Calculated properties

Crystal & Symmetry & System & Functional & Result \\
\hline
SmCu3Fe4O12 & Im-3 & - & r2SCAN+U & c$_{v}$ at 298 K 0.503 kJ/(kg K) \\
In$_{2}$Ca$_{5}$Sb$_{6}$ & Pbam & - & r2SCAN+rVV10 & c$_{v}$ at 298 K 0.270 kJ/(kg K) \\
Ti$_{4}$CN$_{3}$ & Pm$\bar{3}$m & - & r²SCAN & average linear CTE at 1000 K 9.3 ×10⁻⁶ K⁻¹; average linear CTE at 1300 K 9.5 ×10⁻⁶ K⁻¹ \\
Al$_{2}$Zn$_{3}$Se$_{6}$ & R3 & conduction-band electrons & HSE06 + SOC & 900 K Seebeck coefficient when doped to 1e+18 carriers per cubic centimeter -418 μV/K; 900 K Seebeck coefficient when doped to 1e+19 carriers per cubic centimeter -228 μV/K; 900 K Seebeck coefficient when doped to 1e+20 carriers per cubic centimeter -92 μV/K \\